According to HSE03, vanadium-site tantalum ($\mathrm{Ta_{V}}$) (site 1 of 3) in NbVNi (Amm2, orthorhombic) (1 in 12) has a density of states within about 0.4 eV of the Fermi level of 0.837 states/eV per atom. At the r2SCAN+D4 level, the LaCuO$_3$ (100) surface (P2$_1$/c, monoclinic) (12.8 Å film) shows a calculated smallest direct gap of 1.367 eV. According to r2SCAN-L, Mo substituting for Bi (site 2 of 3) in Sc3Bi2Se (C2/m) (1 in 12) (remark: doubtful: it includes the strain energy of another functional's geometry) has a substitution energy of 2.45 eV. According to PBEsol+DMFT, Fe$_5$B$_2$Si (Fmmm, orthorhombic) has a largest lasting moment of a d shell in the paramagnet of 0.867 μB and a largest instantaneous moment of a d shell of 1.904 μB. According to DFT-PBEsol, Zn substituting for Mg in SrMgCu2Ga2 (C2/m) (1 in 4) has a substitution energy of 0.36 eV. According to DFT-r2SCAN, Hf$_3$Zr$_3$CoIn$_2$ (P$\bar{6}$2m, hexagonal) has a volume of 21.1 Å³ per atom. At the DFT-HSE06 level, the LaRuFeP$_2$ (100) surface (I$\bar{4}$m2, tetragonal) (3.9 Å film) (remark: doubtful) shows a work function of 4.37 eV. At the HISS+SOC level, a (001) slab of BiAlO$_3$ (about 10 Å thick (on the ordered crystal's own axes), with Ga for the outermost Bi) shows a calculated band gap of 3.54 eV. According to DFT-r2SCAN, the Sc$_5$Ru$_4$Ga (101) surface (P4/mmm, tetragonal) (9.4 Å film) has a surface energy of 2.17 J/m². According to DFT-HSE06, gold-site magnesium (MgAu) in KAuSe$_2$ (P4/mbm, tetragonal) (12.5% Mg) has a calculated widest gap near the Fermi level of 1.445 eV and a calculated gap between filled and empty levels of 0.000 eV. According to HISS, the (001) surface of Na5InS4 (P21/m) (15.6 Å film) (remark: doubtful: it includes the strain energy of another functional's geometry) has a surface energy of 0.31 J/m². At the optB88-vdW level, the Sc$_5$Ru$_4$Rh (110) surface (P4/mmm, tetragonal) (4.5 Å film) shows a calculated band gap of 0.00 eV.